Computed values

| compound | symmetry | system | theory | remark | result |
|---|---|---|---|---|---|
| ordered Hf1.75Ti0.25Ir | Cm, no. 8 | dopants on mutually distant sites | BEEF-vdW | - | density of states within about 0.4 eV of the Fermi level 0.718 states/eV per atom |
| strontium tin antimonide (Sr3Sn4Sb) | I4/mcm, no. 140 | La at the Sr position (11-fold site), substitution level 1/12 | DFT (PBEsol) | - | density of states within about 0.4 eV of the Fermi level 0.443 states/eV per atom |
| trimanganese silicide | Fm-3m, no. 225 | Sn at the Si position, substitution level 1/8 | r2SCAN meta-GGA | doubtful: the cells may be in different spin or electronic states, so their differences needn't come from the stated change | density of states within about 0.4 eV of the Fermi level 0.567 states/eV per atom; spin polarisation near the Fermi level 96.59 %; net spin moment of the cell 8 μB; largest spin moment on one atom 3.311 μB |
| intermetallic Pd5Au6 | C2/m, no. 12 | Pt at the Pd position (next to 6 Au and 6 Pd), substitution level 1/15 | HSE12 | - | density of states within about 0.4 eV of the Fermi level 0.335 states/eV per atom |
| hafnium zirconium vanadium sulfide (HfZrVS6) | R3, no. 146 | - | rVV10 | - | density of states within about 0.4 eV of the Fermi level 0.438 states/eV per atom; spin polarisation near the Fermi level 85.08 %; largest spin moment on one atom 1.053 μB |
| cesium manganese vanadium chloride (CsMnVCl6) | P312, no. 149 | neutral vanadium self-interstitial, calculated in a cell of 27 atoms | HSE06 hybrid DFT | - | density of states within about 0.4 eV of the Fermi level 0.156 states/eV per atom; spin polarisation near the Fermi level 100 %; net spin moment of the cell 26 μB; largest spin moment on one atom 4.583 μB |
| ordered Zr0.5Ti1.5Ru | P4/mmm, no. 123 | Mg at the Ti position (13-fold site), substitution level 1/12 | MS-B86bl | - | density of states within about 0.4 eV of the Fermi level 0.716 states/eV per atom |
| L11 PtCu | R-3m, no. 166 | Ga at the Cu position, substitution level 1/16 | DFT (PBEsol) | - | density of states within about 0.4 eV of the Fermi level 0.509 states/eV per atom |